PBEsol + Landauer transport run on the MnP-type NiSi(010) / 4 atomic planes of bcc Ta(110) / MnP-type NiSi(010) junction, listed from the bottom up, matched at 3:11:3 surface cells, strained by up to 1.1%, each crystal's close-packed rows turned from the last one's by 7° then 7° (remark: the same calculation in r2SCAN missed its lab check on sharp joins of pure metals; an idealized interface; a lower structure may exist) finished: area-specific resistance = 3.15 fΩ m², mean reflection coefficient for electrons = 64.3 %, ballistic Landauer conductance per unit area = 0.2040 ×10¹⁵ S/m²
PBEsol + Landauer transport run on Σ7 (321)[-111] symmetric tilt grain boundary in fcc Cu (remark: the same calculation in r2SCAN missed its lab check) finished: area-specific resistance = 0.157 fΩ m², mean reflection coefficient for electrons = 15.2 %, ballistic Landauer conductance per unit area = 0.9711 ×10¹⁵ S/m²
LAK + Landauer transport run on the bcc Mo(110) / 14.2 O atoms per nm² / bcc W(110) junction, listed from the bottom up, strained by up to 0.3%, close-packed rows parallel (remark: the same calculation in r2SCAN missed its lab check on sharp joins of pure metals; an idealized interface) finished: area-specific resistance = 5.29 fΩ m², average reflection probability R for electrons incident from the lower Mo side = 86.1 %, mean electron reflectance for downward incidence from the upper W = 77.9 %, ballistic Landauer conductance per unit area = 0.1550 ×10¹⁵ S/m²
r²SCAN + Landauer transport run on the Σ51 (551)[1-10] symmetric tilt grain boundary in fcc Au (remark: this method missed its lab check; a lower structure may exist) finished: area-specific resistance = 0.153 fΩ m², mean reflection coefficient for electrons = 12.1 %, ballistic Landauer conductance per unit area = 0.7895 ×10¹⁵ S/m²
PBEsol + Landauer transport run on Σ75 (7-51)[11-2] symmetric tilt grain boundary in CsCl-type IrAl (remark: the same calculation in r2SCAN missed its lab check on pure metals' clean boundaries; may not be converged) finished: area-specific resistance = 6.46 fΩ m², mean reflection coefficient for electrons = 67.8 %, ballistic Landauer conductance per unit area = 0.1051 ×10¹⁵ S/m²
PBEsol + Landauer transport run on the asymmetric 40.5° grain boundary (5 -14 3)/(-5 -13 6) (Σ23) in fluorite CoSi2 (remark: the same calculation in r2SCAN missed its lab check on pure metals' clean boundaries; a lower structure may exist; may depend on the cell's size; may not be converged) finished: area-specific resistance = 2.29 fΩ m², average electron reflection coefficient, incident from the (5 -14 3) grain = 64.7 %, average electron reflection coefficient, incident from the (-5 -13 6) grain = 65.1 %, ballistic Landauer conductance per unit area = 0.2838 ×10¹⁵ S/m²
LAK + Landauer transport run on the hcp Ru(0001) / 3.5 S atoms per nm² / hcp Ru(0001) junction, listed from the bottom up, close-packed rows parallel (remark: the same calculation in r2SCAN missed its lab check on sharp joins of pure metals; an idealized interface) finished: area-specific resistance = 0.376 fΩ m², mean reflection coefficient for electrons = 39.1 %, ballistic Landauer conductance per unit area = 1.040 ×10¹⁵ S/m²
PBEsol + Landauer transport run on (121) twin in C54-TiSi₂, lattice parameters ordered a < b < c (remark: the same calculation in r2SCAN missed its lab check on pure metals' clean boundaries) finished: area-specific resistance = 2.09 fΩ m², mean reflection coefficient for electrons = 56.9 %, ballistic Landauer conductance per unit area = 0.2723 ×10¹⁵ S/m²
PBEsol + Landauer transport run on fcc Cu(111)/bcc W(110)/fcc Cu(111) sandwich with 4 atomic layers of W, layers given from bottom to top, coincidence supercell of 9:7:9 surface cells, strain ≤ 1.7%, close-packed directions rotated by 7° then 7° from one crystal to the next, leads in twin orientation (remark: the same calculation in r2SCAN missed its lab check on sharp joins of pure metals; an idealized interface) finished: area-specific resistance = 2.19 fΩ m², mean reflection coefficient for electrons = 71.0 %, ballistic Landauer conductance per unit area = 0.3233 ×10¹⁵ S/m²
r²SCAN + Landauer transport run on fcc Cu(111) / 3 atomic planes of Ta-terminated rock-salt TaN(111) / hcp Ru(0001) junction, bottom-to-top order, 13:9:12 commensurate interface supercell (surface cells per layer), max. strain 1.4%, layer-to-layer twist of close-packed rows 14°, then 30° (remark: this method missed its lab check on sharp joins of pure metals; an idealized interface) finished: area-specific resistance = 1.21 fΩ m², average reflection probability R for electrons incident from the lower Cu side = 53.8 %, mean electron reflectance for downward incidence from the upper Ru = 70.3 %, ballistic Landauer conductance per unit area = 0.5134 ×10¹⁵ S/m²
PBEsol + Landauer transport run on the (307)[010] symmetric tilt grain boundary in C11b MoSi2 (remark: the same calculation in r2SCAN missed its lab check on pure metals' clean boundaries; sensitive to the cell, as the crystal has few channels) finished: area-specific resistance = 10.2 fΩ m², mean reflection coefficient for electrons = 61.2 %, ballistic Landauer conductance per unit area = 0.05984 ×10¹⁵ S/m²
r²SCAN + Landauer transport run on asymmetric 38.8° grain boundary (-8 -11 10)/(16 -5 -2) (Σ95) in fcc Ir (remark: this method missed its lab check) finished: area-specific resistance = 0.656 fΩ m², average electron reflection coefficient, incident from the (-8 -11 10) grain = 54.9 %, average electron reflection coefficient, incident from the (16 -5 -2) grain = 57.8 %, ballistic Landauer conductance per unit area = 0.8591 ×10¹⁵ S/m²
r²SCAN + Landauer transport run on (11-23) twin boundary of TaN with the WC structure (remark: this method missed its lab check on pure metals' clean boundaries; sensitive to the cell, as the crystal has few channels) finished: area-specific resistance = 52.2 fΩ m², mean reflection coefficient for electrons = 58.8 %, ballistic Landauer conductance per unit area = 0.01127 ×10¹⁵ S/m²
LAK + Landauer transport run on Σ11 (554)/(-1-18)[1-10] asymmetric tilt grain boundary in bcc Ta (remark: the same calculation in r2SCAN missed its lab check) finished: area-specific resistance = 0.864 fΩ m², average electron reflection coefficient, incident from the (554) grain = 58.2 %, average electron reflection coefficient, incident from the (-1-18) grain = 59.7 %, ballistic Landauer conductance per unit area = 0.6822 ×10¹⁵ S/m²
r²SCAN + Landauer transport run on bcc tungsten (001) junction containing 8.3 chlorine atoms per square nanometre at the interface, stack order bottom → top, close-packed rows ∥ (remark: this method missed its lab check on sharp joins of pure metals; an idealized interface; it has moments that may be an artifact) finished: area-specific resistance = 1.88 fΩ m², mean reflection coefficient for electrons = 62.4 %, ballistic Landauer conductance per unit area = 0.3327 ×10¹⁵ S/m²
LAK + Landauer transport run on the asymmetric 43.2° grain boundary (5 -8 4)/(-10 -2 1) (Σ35) in fcc Rh (remark: the same calculation in r2SCAN missed its lab check) finished: area-specific resistance = 0.425 fΩ m², average electron reflection coefficient, incident from the (5 -8 4) grain = 49.0 %, average electron reflection coefficient, incident from the (-10 -2 1) grain = 50.8 %, ballistic Landauer conductance per unit area = 1.175 ×10¹⁵ S/m²
LAK + Landauer transport run on Σ59 (7-13)[11-2] symmetric tilt grain boundary in CsCl-type NiAl (remark: the same calculation in r2SCAN missed its lab check on pure metals' clean boundaries) finished: area-specific resistance = 0.737 fΩ m², mean reflection coefficient for electrons = 42.7 %, ballistic Landauer conductance per unit area = 0.5793 ×10¹⁵ S/m²
PBEsol + SOC + Landauer transport run on W/TaN/W via interface, bcc W(110) on both sides, with 11 atomic planes of Ta-terminated rock-salt TaN(111), bottom-to-top order, 6:5:6 commensurate interface supercell (surface cells per layer), max. strain 1.3%, layer-to-layer twist of close-packed rows 19°, then 19° (remark: the same calculation in r2SCAN missed its lab check on sharp joins of pure metals; an idealized interface) finished: area-specific resistance = 4.29 fΩ m², mean reflection coefficient for electrons = 76.2 %, ballistic Landauer conductance per unit area = 0.1775 ×10¹⁵ S/m²
PBEsol + Landauer transport run on D022 Al3Ti(112) / 4 atomic planes of hcp Ru(0001) / D022 Al3Ti(112) junction, layers given from bottom to top, coincidence supercell of 3:13:3 surface cells, strain ≤ 2.6%, close-packed directions rotated by 19° then 19° from one crystal to the next, leads in twin orientation (remark: the same calculation in r2SCAN missed its lab check on sharp joins of pure metals; an idealized interface) finished: area-specific resistance = 2.75 fΩ m², mean reflection coefficient for electrons = 58.4 %, ballistic Landauer conductance per unit area = 0.2128 ×10¹⁵ S/m²
r²SCAN + Landauer transport run on bcc Mo(110) / Rh2Si-terminated MnP-type RhSi(101) junction, layers listed bottom to top, 8:2 commensurate supercell, up to 2.7% strain, close-packed directions misaligned by 4° between successive crystals (remark: this method missed its lab check on sharp joins of pure metals; an idealized interface; sensitive to the cell, as the crystal has few channels) finished: area-specific resistance = 7.27 fΩ m², average reflection probability R for electrons incident from the lower Mo side = 92.0 %, ⟨R⟩ from the top RhSi side = 47.8 %, ballistic Landauer conductance per unit area = 0.09617 ×10¹⁵ S/m²
LAK + Landauer transport run on the Σ79 (10 7 3)[-111] symmetric tilt grain boundary in bcc Mo (remark: the same calculation in r2SCAN missed its lab check) finished: area-specific resistance = 0.819 fΩ m², mean reflection coefficient for electrons = 48.3 %, ballistic Landauer conductance per unit area = 0.5899 ×10¹⁵ S/m²
PBEsol + Landauer transport run on CsCl-type RuAl(110) / C11b WSi2(110) junction, layers listed bottom to top, 11:8 commensurate supercell, up to 2.1% strain, close-packed directions misaligned by 13° between successive crystals (remark: the same calculation in r2SCAN missed its lab check on sharp joins of pure metals; an idealized interface; sensitive to the cell, as the crystal has few channels) finished: area-specific resistance = 9.28 fΩ m², mode-averaged reflection probability of electrons injected from the bottom RuAl electrode = 94.5 %, ⟨R⟩ from the top WSi₂ side = 44.3 %, ballistic Landauer conductance per unit area = 0.07476 ×10¹⁵ S/m²
r²SCAN + Landauer transport run on Si-terminated fluorite NiSi2(111) / 7 atomic planes of Ta-terminated rock-salt TaN(111) / Si-terminated fluorite NiSi2(111) junction, lowest layer named first, shared in-plane supercell holding 3:4:3 surface cells, peak strain 3%, angle between close-packed rows across the lower interface 30°, across the upper 30°, metal on both sides oriented alike (remark: this method missed its lab check on sharp joins of pure metals; an idealized interface) finished: area-specific resistance = 5.10 fΩ m², mean reflection coefficient for electrons = 77.3 %, ballistic Landauer conductance per unit area = 0.1515 ×10¹⁵ S/m²
r²SCAN + Landauer transport run on Σ35 (513)[11-2] symmetric tilt grain boundary in fcc Ag (remark: this method missed its lab check) finished: area-specific resistance = 0.0948 fΩ m², mean reflection coefficient for electrons = 7.79 %, ballistic Landauer conductance per unit area = 0.8214 ×10¹⁵ S/m²
r²SCAN + Landauer transport run on the Σ33 (225)[1-10] symmetric tilt grain boundary in rock-salt TiN (remark: this method missed its lab check on pure metals' clean boundaries) finished: area-specific resistance = 1.87 fΩ m², mean reflection coefficient for electrons = 70.1 %, ballistic Landauer conductance per unit area = 0.3759 ×10¹⁵ S/m²
PBEsol + Landauer transport run on (111)[1-10] symmetric tilt grain boundary in θ-CuAl2 (remark: the same calculation in r2SCAN missed its lab check on pure metals' clean boundaries; may include another fault beside the boundary; a lower structure may exist) finished: area-specific resistance = 0.788 fΩ m², mean reflection coefficient for electrons = 44.2 %, ballistic Landauer conductance per unit area = 0.5605 ×10¹⁵ S/m²
r²SCAN + Landauer transport run on Σ33 (225)[1-10] symmetric tilt grain boundary in CsCl-type RuAl (remark: this method missed its lab check on pure metals' clean boundaries; a lower structure may exist; may not be converged) finished: area-specific resistance = 1.96 fΩ m², mean reflection coefficient for electrons = 72.5 %, ballistic Landauer conductance per unit area = 0.3702 ×10¹⁵ S/m²
PBEsol + SOC + Landauer transport run on asymmetric 35.4° grain boundary (1 -4 1)/(-11 -4 5) (Σ27) in fluorite AuAl2 (remark: the same calculation in r2SCAN missed its lab check on pure metals' clean boundaries; may not be converged) finished: area-specific resistance = 1.27 fΩ m², average electron reflection coefficient, incident from the (1 -4 1) grain = 45.4 %, average electron reflection coefficient, incident from the (-11 -4 5) grain = 46.7 %, ballistic Landauer conductance per unit area = 0.3630 ×10¹⁵ S/m²
PBEsol + Landauer transport run on Σ67 (337)[1-10] symmetric tilt grain boundary in rock-salt TiC (remark: the same calculation in r2SCAN missed its lab check on pure metals' clean boundaries) finished: area-specific resistance = 22.9 fΩ m², mean reflection coefficient for electrons = 88.1 %, ballistic Landauer conductance per unit area = 0.03842 ×10¹⁵ S/m²
PBEsol + Landauer transport run on Σ67 (337)[1-10] symmetric tilt grain boundary in rock-salt TaC (remark: the same calculation in r2SCAN missed its lab check on pure metals' clean boundaries) finished: area-specific resistance = 1.78 fΩ m², mean reflection coefficient for electrons = 66.0 %, ballistic Landauer conductance per unit area = 0.3709 ×10¹⁵ S/m²
LAK + Landauer transport run on (210) twin boundary of NiSi with the MnP structure (remark: the same calculation in r2SCAN missed its lab check on pure metals' clean boundaries) finished: area-specific resistance = 1.33 fΩ m², mean reflection coefficient for electrons = 44.6 %, ballistic Landauer conductance per unit area = 0.3367 ×10¹⁵ S/m²
LAK + Landauer transport run on fcc Cu(111)–R-3m CaSi₂(11-20) contact, layers listed bottom to top, 12:1 commensurate supercell, up to 1.4% strain, close-packed directions misaligned by 1° between successive crystals (remark: the same calculation in r2SCAN missed its lab check on sharp joins of pure metals; an idealized interface; sensitive to the cell, as the crystal has few channels) finished: area-specific resistance = 7.82 fΩ m², average reflection probability R for electrons incident from the lower Cu side = 92.0 %, ⟨R⟩ from the top CaSi₂ side = 46.9 %, ballistic Landauer conductance per unit area = 0.08880 ×10¹⁵ S/m²